First-principles data

rhombohedral C1 Cu1 N1 Se1 (R3m), at the lattice parameters of CuCNS / GGA-PBEsol / hole mass (harmonic mean over directions) 0.389 m_e
Hf3ZrO8 (Amm2), -2.4% uniaxial strain along [010], other dimensions held / GGA-PBE (remark: doubtful) / hole mass (harmonic mean over directions) 1.143 m_e
hexagonal ordered InGa₀.₅Al₀.₅O₃ (P6̄m2), +2% (112̄0) biaxial strain / DFT-LDA (remark: doubtful) / hole mass (harmonic mean over directions) 1.876 m_e
orthorhombic ordered InCl₀.₅I₀.₅ (Amm2), +3.6% (001) biaxial strain / GLLB-SC / hole mass (harmonic mean over directions) 0.379 m_e
orthorhombic O6 Si2 Sn1 (C222) / GGA-PBEsol (remark: doubtful) / hole mass (harmonic mean over directions) 1.944 m_e
Sn2HfZrO6 (P4/mmm) / GGA-PBEsol (remark: doubtful) / hole mass (harmonic mean over directions) 0.374 m_e
tetragonal Bi1 Ga2 La1 O6 (P4/mmm) / GGA-PBEsol (remark: doubtful) / hole mass (harmonic mean over directions) 1.362 m_e
cubic ordered In₀.₂₅Al₀.₇₅As (P4̄3m) / GLLB-SC / hole mass (harmonic mean over directions) 0.245 m_e